Crystal, Case, Theory, Remark, "Energy of the initial state relative to the neutral dangling bond alone, H2 in the gas and a hole at the valence edge of 4H-SiC [eV]", "Energy of the transition state relative to the neutral dangling bond alone, H2 in the gas and a hole at the valence edge of 4H-SiC [eV]", "Energy of the final state relative to the neutral dangling bond alone, H2 in the gas and a hole at the valence edge of 4H-SiC [eV]"
near-interface Si dangling bond with three C back-bonds at nitrided SiO2 on polar-face 4H-SiC, "0.7 Å into the 4H-SiC from interface 1, the Si face, (0001), of 4H-SiC against nitrided SiO2, total charge +1, reaction: Si-H + H on an anion → bare Si + H2", HISS, one path at one site in one model; the same calculation in HSE06 missed its lab check, -3.16, -1.87, -2.00